With LDA, we obtain for the point defect P_O (site 2 of 4) in CaTiGe2O7 (C2) (1 in 21) a cell spin magnetic moment of 1 μ_B and a maximum local spin moment of 0.713 μ_B.
Calculations on Mg4Au6InHg (P2/m) with PET-MAD-S 1.6 (machine-learned potential) yield an isotropic shear modulus μ (Hill approximation) of 19.16 GPa, a Young's modulus (Voigt–Reuss–Hill average) of 53.41 GPa, a maximum zone-centre vibrational frequency of the computational cell of 251.8 cm⁻¹, a ν_VRH of 0.394, a longitudinal wave velocity of the polycrystalline aggregate of 3.015 km s⁻¹ and a vt (polycrystal) of 1.261 km s⁻¹.
Calculations on a (010)-oriented iron dinitride surface (Pnnm) (11.4 Å film) with LDA (remark: doubtful: it includes the strain energy of another functional's geometry) yield a specific surface energy of 1.37 J/m2.
With PBEsol, we obtain for the point defect Ga_Cu in anti-ReO3 copper nitride (1 in 24) a substitutional energy of 0.12 eV.
Calculations on a neutral La vacancy in LaCoSb2 (P4/nmm) (32-atom cell) with PBEsol yield a DOS near EF (about ±0.4 eV) of 0.692 states/eV per atom, a spin polarization P close to the Fermi level of -5.22 % and a maximum local spin moment of 0.784 μ_B.
Calculations on ScPd4Ga2Al (R-3m) with PET-OMat-S (machine-learned potential) yield a min. optical phonon freq. at Γ (imag. as negative) of 59.93 cm⁻¹.
Calculations on the point defect Ni_Fe (8-fold site) in eta-Fe5Si3 (1 in 20) with PBEsol yield a DOS near EF (about ±0.4 eV) of 0.893 states/eV per atom, a spin polarization P close to the Fermi level of -33.64 %, a cell spin magnetic moment of 27.09 μ_B and a maximum local spin moment of 1.690 μ_B.
Calculations on Sb substituting for Pd in Pd (Fm-3m) (1 in 27) with PET-OMat-S (machine-learned potential) yield a substitutional energy of -1.97 eV.